First-principles data

## Cu (space group Fm-3m), Mn-Ti pair (Mn on Cu's site and Ti on Cu's site), 108-site supercell, 4.40 Å apart, on lattice sites 4.37 Å apart, sharing 2 host neighbours
r2SCAN meta-GGA results
minimum Ti-Cu distance: 2.57 Å
displacement of Ti from the ideal lattice site: 0.01 Å